Computed values

PbLaCa in I4/mmm, tetragonal by GGA-PBEsol → volume 32.8 Å3/atom